DFT results

At the PBEsol ΔSCF on r2SCAN+rVV10 geometries level, an F atom (bonded to Si of the surface; F-surface Si 1.60 Å; one of 2 alike) of reacted ClF3 (split into Cl (on Ge) and 3 × F (on Si)) on adsorbate-free (100) surface of Si$_{0.5}$Ge$_{0.5}$ with p(2×2)-ordered tilted dimers (θ = 0.82 nm⁻²) (remark: not checked against measurements; one random arrangement of the alloy; other products may be lower) shows a core-level F 1s binding-energy shift relative to F bonded to Cl in gaseous ClF$_3$, a mean over 3 such atoms of -2.91 eV.